Calculated properties

crystal  symmetry  method  bulk modulus [GPa]
hexagonal Fe$_{7}$Co  P$\bar{6}$m2  PBEsol  321
orthorhombic Nb$_{2}$Pt$_{3}$  Immm  PBEsol  260
Ca9In4  I4/m  PBEsol  29
monoclinic Sc$_{2}$RhGeSi  C2/m  PBEsol  126
HfZrMo4O16  C2/m  PET-MAD-S 1.6+D3(BJ) (machine-learned potential)  31
monoclinic Zr$_{2}$Ti$_{3}$Si$_{4}$  P2$_{1}$/c  MACE-MPA-0 (machine-learned potential)  155
hexagonal SrCuP  P$\bar{6}$m2  PET-OMat-S (machine-learned potential)  63
MgInBi  Pnma  PET-OMat-S (machine-learned potential)  32
tetragonal ScZr$_{5}$Ru$_{4}$  P4/mmm  PBEsol  145
Ag2HgSiS4  I-42m  PET-OMAD-S (machine-learned potential)  65
tetragonal FeCoNi$_{8}$  P4/m  EAM (force field)  172
hexagonal BaTlSb  P6$_{3}$mc  PET-OMat-S (machine-learned potential)  25